Calculated properties

At the optB88-vdW//rev-vdW-DF2 level, Ti(CH3)Cl3 adsorbed on the Al-terminated (110) surface of γ-TiAl (remark: the same calculation in rev-vdW-DF2 missed its lab check) shows a ΔE_ads (negative for stable adsorption) of -2.39 eV and a formation energy w.r.t. Ti(s) + CH4(g) + HCl(g) + H2(g) of -5.56 eV. According to rev-vdW-DF2, TiCl4 on clean TiC(100) (non-dissociative adsorption, θ = 0.82 nm⁻²) (remark: the same calculation in r2SCAN+rVV10 missed its lab check) has a binding energy to the surface (negative if bound) of -2.81 eV. At the r2SCAN+rVV10 level, GaEt3 adsorbed on β-Si3N4(0001) with 6.0 OH and 6.0 NH per nm² (coverage 0.67 per nm², intact) (remark: not checked against measurements; the surface is metastable, as it has a lower form) shows a binding energy to the surface (negative if bound) of -0.94 eV. According to optB88-vdW//rev-vdW-DF2, H2 adsorbed on Ir(111) already carrying 6.8 I adatoms per square nanometre (A = 1.03 nm²) (remark: the same calculation in rev-vdW-DF2 missed its lab check on clean surfaces; an adsorbed state may be short-lived) has a ΔE_ads (negative for stable adsorption) of -0.07 eV and an E_ads − E_ads(clean surface), positive if weaker of -0.01 eV. At the rev-vdW-DF2 level, trisilylamine adsorbed on bare TiN(111), ending in Ti (non-dissociative adsorption, θ = 1.08 nm⁻²) (remark: the same calculation in r2SCAN+rVV10 missed its lab check; may include a change of the slab's magnetic state; at best metastable, as a reacted form is lower in r2SCAN+rVV10) shows a binding energy to the surface (negative if bound) of -6.59 eV. At the rev-vdW-DF2 level, Al(tBu)3 adsorbed on bare Cu(111) (non-dissociative adsorption, θ = 0.67 nm⁻²) (remark: the same calculation in r2SCAN+rVV10 missed its lab check) shows a binding energy to the surface (negative if bound) of -0.88 eV. According to RPBE-D3//r2SCAN+rVV10, SiMe3F adsorbed on fluorinated monoclinic HfO2(-111), with 18.3 F per nm² (coverage 0.76 per nm², intact) (remark: not checked against measurements; the surface is metastable, as it has a lower form; a bond of the surface opens) has a binding energy to the surface (negative if bound) of -0.73 eV. At the r2SCAN+rVV10 level, the F atom adsorbed on pristine Si(100) in the p(2×2) buckled-dimer reconstruction (adsorbate loading of 0.85 per nm²) (remark: this method missed its lab check) shows a binding energy to the surface (negative if bound) of -5.67 eV and an adsorption energy relative to ½ F2 of -4.80 eV. According to rev-vdW-DF2//r2SCAN+rVV10, pyridine adsorbed on 4H-SiC(0001), with one OH on each top Si atom (non-dissociative adsorption, θ = 1.02 nm⁻²) (remark: not checked against measurements; an idealized termination) has a binding energy to the surface (negative if bound) of -0.47 eV. According to r2SCAN+rVV10//rev-vdW-DF2, AlBr3 adsorbed on Al-terminated Al3Ti(110) (remark: the same calculation in rev-vdW-DF2 missed its lab check) has a ΔE_ads (negative for stable adsorption) of -2.27 eV and an energy of formation from Al(s), HBr(g) and H2(g) of -5.39 eV. According to HSE06-D3//r2SCAN+rVV10, N2 on 2×1-reconstructed Si0.5Ge0.5(100) with both atoms of each dimer capped by one H (non-dissociative adsorption, θ = 0.82 nm⁻²) (remark: not checked against measurements; one random arrangement of the alloy) has a binding energy to the surface (negative if bound) of -0.15 eV. At the RPA+rSE@PBEsol//r2SCAN+rVV10 level, AlCl3 on fluorinated β-Ga2O3(010) (2.9 terminal F and 8.7 bridging F per nm²) (non-dissociative adsorption, θ = 0.73 nm⁻²) (remark: not checked against measurements; counts from the monomer, though the vapour can be largely dimers; the surface is metastable, as it has a lower form) shows a binding energy to the surface (negative if bound) of -2.36 eV. According to HSE06-D3//r2SCAN+rVV10, GeI4 on hydroxylated α-cristobalite SiO2(101) with 4.9 Q3 silanols per nm² (non-dissociative adsorption, θ = 0.61 nm⁻²) (remark: the same calculation in r2SCAN+rVV10 missed its lab check) has a binding energy to the surface (negative if bound) of -0.91 eV. According to RPBE//rev-vdW-DF2, the CH3CN adsorbate on Mo(110) (remark: the same calculation in rev-vdW-DF2 missed its lab check) has a ΔE_ads (negative for stable adsorption) of -2.25 eV and a reaction energy to form it from the gases CH4, NH3 and H2 of 1.24 eV. According to RPBE//rev-vdW-DF2, adsorbed Al(C2H5)F2 on Al-terminated Al3Ta(110) (remark: the same calculation in rev-vdW-DF2 missed its lab check) has a ΔE_ads (negative for stable adsorption) of -1.36 eV and a formation energy w.r.t. Al(s) + CH4(g) + HF(g) + H2(g) of -2.30 eV. According to RPBE-D3//r2SCAN+rVV10, SiH2Cl2 on a Ge(100)-(2×1) slab whose dimers each hold one OH and one H, with all OH on the same side of the row (non-dissociative adsorption, θ = 0.78 nm⁻²) (remark: not checked against measurements; at best metastable, as a reacted form is lower in r2SCAN+rVV10) has a binding energy to the surface (negative if bound) of -0.36 eV. According to RPBE//rev-vdW-DF2, CpH adsorbed on Si-terminated TaSi2(10-12) (remark: the same calculation in rev-vdW-DF2 missed its lab check) has a ΔE_ads (negative for stable adsorption) of -0.15 eV and a formation energy referenced to gas-phase CH4 and H2 of 6.35 eV. At the RPBE//rev-vdW-DF2 level, Al(N(CH3)2)3 adsorbed on Al/Sc-terminated Al3Sc(111) (remark: the same calculation in rev-vdW-DF2 missed its lab check) shows a ΔE_ads (negative for stable adsorption) of -0.32 eV and a formation energy w.r.t. Al(s) + CH4(g) + NH3(g) + H2(g) of 6.14 eV. At the r2SCAN+rVV10//rev-vdW-DF2 level, Al(C2H5)2(dmap) adsorbed on Al-terminated θ-CuAl2(001) (dmap: 1-dimethylamino-2-propoxide) (remark: the same calculation in rev-vdW-DF2 missed its lab check) shows a ΔE_ads (negative for stable adsorption) of -1.93 eV and an energy of formation from Al(s), CH4(g), H2O(g), NH3(g) and H2(g) of 4.65 eV. At the rev-vdW-DF2 level, CF3 on the bare (010) surface of orthorhombic NiSi (Pnma, b the shortest lattice parameter) (non-dissociative adsorption, θ = 0.89 nm⁻²) (remark: not checked against measurements; may include a relaxation of the slab itself; the thin slab distorts; the surface is metastable, as it has a lower form; at best metastable, as a reacted form is lower in r2SCAN+rVV10) shows a binding energy to the surface (negative if bound) of -2.61 eV. At the RPBE//rev-vdW-DF2 level, SiH2I2 adsorbed on Si-terminated MnP-type RhSi(011) (axes b < a < c) precovered with 1.9 acac per nm² (1.58 nm² cell, acac: acetylacetonate) (remark: the same calculation in rev-vdW-DF2 missed its lab check on clean surfaces; an adsorbed state may be short-lived; it may split as it lands) shows a ΔE_ads (negative for stable adsorption) of 0.57 eV. According to r2SCAN+rVV10//rev-vdW-DF2, atomically adsorbed chlorine on I-covered NbSi2(10-12) (Si-terminated, initial I coverage 5.2 per nm²) (A = 1.53 nm²) (remark: the same calculation in rev-vdW-DF2 missed its lab check on clean surfaces) has a ΔE_ads (negative for stable adsorption) of -3.60 eV and an E_ads − E_ads(clean surface), positive if weaker of 0.21 eV. According to r2SCAN+rVV10, SF4 adsorbed on Ru(0001) bearing a monolayer H overlayer in fcc hollows (non-dissociative adsorption, θ = 0.99 nm⁻²) (remark: not checked against measurements) has a binding energy to the surface (negative if bound) of -0.33 eV. According to r2SCAN+rVV10, H2Se(ads) on surface-fluorinated α-phase Al2O3(0001) with 15.3 bridging F per 100 Å² (non-dissociative adsorption, θ = 0.73 nm⁻²) (remark: not checked against measurements) has a binding energy to the surface (negative if bound) of -0.15 eV.